Q: What does r2SCAN+rVV10 give for the etch step (*Ge)2(*GeF)SiF + HF(g) → (*Ge)2SiF2 + *GeHF (HF breaking the Si-Ge dimer bond; Ge in place of three of the site's Si neighbours) on F-terminated Si(100)-(2×1), one F per dimer atom (1.18 nm² slab cell) (remark: this method missed its lab check on barriers)?
A: The activation barrier (from the adsorbed state) is 1.38 eV, the transition-state energy (relative to the separated reactants) is 0.89 eV and the reverse barrier is 2.57 eV.